Task: estimate the DFT-PBEsol result for Mn (Fm$\bar{3}$m).
Answer: density of states within about 0.4 eV of the Fermi level 1.440 states/eV per atom

Task: estimate the DFT (r2SCAN) result for Ag$_\text{Pd}$ in SrPdPO$_{5}$ (C2/c) (substitution level 1/4).
Answer: lattice constant a 6.485 Å, lattice constant b 10.41 Å, lattice constant c 6.777 Å, mean distance from the doped site to its 4 nearest neighbours 2.040 Å and change in volume per atom 0.224 %

Q: What does DFT (r2SCAN) give for intermetallic CoCuSn$_{2}$ (P$\bar{3}$m1)?
A: The density of states within about 0.2 eV of the Fermi level is 0.587 states/eV per atom and the mean Fermi velocity is 6.068 10⁵ m/s.

Task: estimate the DFT (r2SCAN) result for bcc Fe (Im$\bar{3}$m).
Answer: density of states within about 0.4 eV of the Fermi level 0.777 states/eV per atom, spin polarisation near the Fermi level -64.89 % and largest spin moment on one atom 2.713 μB
Experimentally, Fe (Im-3m) has an ordered moment of 2.2 μB (for Fe, polarized neutron diffraction).